First-principles data

Cs2F4V(001) in I4/mmm, 21.9 Å slab; DFT (r2SCAN) (remark: not the ground state); largest local spin magnetic moment μ_spin: 2.418 Bohr magnetons
Ge2MnZr in P4/nmm; DFT (LDA) (remark: doubtful: the result may owe much to the strain of another method's geometry); largest local spin magnetic moment μ_spin: 2.572 Bohr magnetons